{"compound": "ZrNi2S", "space_group": "P63/mmc, no. 194", "method": "DFT-PBE", "volume [Å³/atom]": 13.9}
{"compound": "BeFeO4", "space_group": "I-4, no. 82", "method": "DFT-PBE", "density [g/cm³]": 2.57, "energy above competing phases [meV/atom]": 145, "cohesive energy [eV/atom]": 4.89}
{"compound": "K2SnAs2S6", "space_group": "P-3, no. 147", "method": "DFT-r2SCAN", "density [g/cm³]": 3.15, "energy above competing phases [meV/atom]": -25, "cohesive energy [eV/atom]": 3.31, "experimental value": "K2SnAs2S6 (phase not stated): density = 3.18 g/cm³ (calculated from X-ray cell)"}
{"compound": "CeRh3B", "space_group": "Pm-3m, no. 221", "method": "DFT-r2SCAN", "density [g/cm³]": 10.24, "energy above competing phases [meV/atom]": -16, "cohesive energy [eV/atom]": 6.09, "states at Fermi level [per eV per atom]": 0.81}
{"compound": "Ca2(OH)4·3H2O", "space_group": "C2, no. 5", "method": "DFT-r2SCAN", "net moment [μB/atom]": 0.00}
{"compound": "LaMnSi3", "space_group": "I4mm", "method": "DFT-r2SCAN", "net moment [μB/atom]": 0.00}
{"compound": "CuZnAs", "space_group": "P4/nmm, no. 129", "method": "DFT-PBE", "volume [Å³/atom]": 16.0}
{"compound": "YSc5Ga3", "space_group": "P6322, no. 182", "method": "DFT-PBE", "largest atomic moment [μB]": 0.16, "magnetisation [T]": 0.00, "size of the spin polarisation at Fermi level [%]": 0.0, "lead of parallel spins over the best other order [meV per magnetic atom]": 0.0}
{"compound": "Ni2Ga2S5", "space_group": "P-3m1, no. 164", "method": "r2SCAN+rVV10", "calculated least direct gap [eV]": 1.49}
{"compound": "CeAsS", "space_group": "P4/nmm, no. 129", "method": "DFT-r2SCAN", "energy of formation [eV/atom]": -1.82}
{"compound": "Pr2OSe2", "space_group": "P21/c, no. 14", "method": "DFT-r2SCAN", "remark": "4f moments left out", "net moment [μB/atom]": 0.00}
{"compound": "RbC8", "space_group": "Fddd", "method": "r2SCAN+rVV10", "calculated band gap [eV]": 0.00, "experimental value": "band gap = 0 eV (a metal, no gap)"}
{"compound": "LiMn8Ge3", "space_group": "Imm2, no. 44", "method": "DFT-r2SCAN", "lead of parallel spins over the best other order [meV per magnetic atom]": -166}
{"compound": "Li5BiI2", "space_group": "P63/mmc, no. 194", "method": "r2SCAN+rVV10", "volume [Å³/atom]": 26.8}
{"compound": "V2OCl6", "space_group": "C2/m", "system": "double counting: following, kelvin: 600", "method": "PBEsol+DMFT at 600 K", "magnetic ions' share of the states at the poorer edge of that gap [%]": 81}
{"compound": "V2Fe4ZnGe", "space_group": "P4/mmm, no. 123", "method": "DFT-r2SCAN", "volume [Å³/atom]": 12.0}